Computed values

Calculations on Ba<sub>3</sub>Rh<sub>2</sub>Hg<sub>2</sub> in C2/m with DFT-r2SCAN yield an absorption of a small sphere in water (400 to 700 nm) of 21 μm²/μm³ and an absorption of a small sphere in water (700 to 1350 nm) of 7.9 μm²/μm³.